Simulation summary

Q: What does DFT (r2SCAN) give for CaAu2Zn9 (I4_1/amd)?
A: The average Bader charge of Ca is 1.42 e, the average Bader charge of Au is -1.07 e and the average Bader charge of Zn is 0.08 e.

Q: What does DFT (r2SCAN) give for Sr3Th3UN8 (R-3m)?
A: The average Bader charge of Sr is 1.48 e, the average Bader charge of Th is 2.37 e, the average Bader charge of U is 2.45 e and the average Bader charge of N is -1.75 e.

Task: estimate the DFT (r2SCAN) result for AgPdSn2F11 (C2/m).
Answer: average Bader charge of Ag 0.87 e, average Bader charge of Pd 1.43 e, average Bader charge of Sn 2.86 e and average Bader charge of F -0.73 e

Q: What does DFT (r2SCAN) give for Ba2MgTaO6 (Fm-3m)?
A: The average Bader charge of Ba is 1.59 e, the average Bader charge of Mg is 1.76 e, the average Bader charge of Ta is 2.96 e and the average Bader charge of O is -1.32 e.

Q: What does DFT (r2SCAN) give for Ag6SeF12 (R-3)?
A: The average Bader charge of Ag is 0.97 e, the average Bader charge of Se is 2.33 e and the average Bader charge of F is -0.68 e.

Task: estimate the r2SCAN+rVV10 result for C11H13N3O9Zn (P-1).
Answer: average Bader charge of N -1.00 e, average Bader charge of H 0.44 e, average Bader charge of Zn 1.36 e, average Bader charge of C 0.66 e and average Bader charge of O -1.26 e

Q: What does DFT (r2SCAN) give for Zr3CP (Cmcm)?
A: The average Bader charge of Zr is 1.38 e, the average Bader charge of C is -2.21 e and the average Bader charge of P is -1.94 e.

Q: What does DFT (r2SCAN) give for LiLa2AsO6 (C2/m)?
A: The average Bader charge of Li is 0.90 e, the average Bader charge of La is 2.17 e, the average Bader charge of As is 2.85 e and the average Bader charge of O is -1.35 e.